* ScNiZn (Pnma): r²SCAN states at the Fermi level 0.49 per eV per atom
* AgPdGaF6 (P42nm): HSE calculated least direct gap 2.65 eV
* Mg6GaGe2 (Immm): r²SCAN reflectance (450 nm) 59 %, reflectance (550 nm) 44 %, reflectance (633 nm) 36 %, reflectance (650 nm) 34 %
* K3AuI (P21/m): r²SCAN+rVV10 reflectance (450 nm) 13 %, reflectance (550 nm) 23 %, reflectance (633 nm) 18 %, reflectance (650 nm) 17 %